[GGA-PBEsol] Mg2Zn4Se4STe in P1: mean electronic relative permittivity = 6.450, long-wavelength refractive index (mean over directions) = 2.540
[HLE16] SrB2PtO6 in R-3, at 6 GPa: mean electronic relative permittivity = 4.367, long-wavelength refractive index (mean over directions) = 2.090, birefringence (extraordinary less ordinary index) = -0.516
[GGA-PBEsol] CdAl4As4Te in R3m (remark: doubtful): mean electronic relative permittivity = 9.863, mean lattice thermal conductivity at 300 K = 8.252 W/(m K), lattice thermal conductivity across the c axis at 300 K = 11.23 W/(m K), lattice thermal conductivity along the c axis at 300 K = 2.302 W/(m K), mean lattice thermal conductivity at 300 K with a single isotope of each element = 8.276 W/(m K), long-wavelength refractive index (mean over directions) = 3.141
[r²SCAN] KInP2S6 in Imm2: mean electronic relative permittivity = 4.826, long-wavelength refractive index (mean over directions) = 2.197
[HLE16] NaGaSe2O8 in C2/m: mean electronic relative permittivity = 2.664, long-wavelength refractive index (mean over directions) = 1.632
[r²SCAN] LaLuCu2O2Se2 in P4mm, cell parameters taken from LaLuCu2O2Te2 (remark: doubtful): mean electronic relative permittivity = 7.451, long-wavelength refractive index (mean over directions) = 2.730
[GGA-PBEsol] Fr2Na3Br5 in C2/m: mean electronic relative permittivity = 2.885, long-wavelength refractive index (mean over directions) = 1.698
[GGA-PBEsol] Y2SnSe4 in C2/m (remark: doubtful): mean electronic relative permittivity = 9.796, long-wavelength refractive index (mean over directions) = 3.130
[r²SCAN] Ca3MgAs2N6 in P1: mean electronic relative permittivity = 4.610, long-wavelength refractive index (mean over directions) = 2.147
[r2SCAN+D4] B1 SrO: mean electronic relative permittivity = 3.520, long-wavelength refractive index (mean over directions) = 1.876, birefringence (extraordinary less ordinary index) = 0.000; vs lab value: electronic permittivity 3.31 (NaCl type), refractive index 1.87 (average index)
[GGA-PBEsol] Al2Ga2GeSb2Te in C2 (remark: doubtful): mean electronic relative permittivity = 14.41, long-wavelength refractive index (mean over directions) = 3.796
[r²SCAN] AlPOTeSe2 in P1: mean electronic relative permittivity = 5.454, long-wavelength refractive index (mean over directions) = 2.335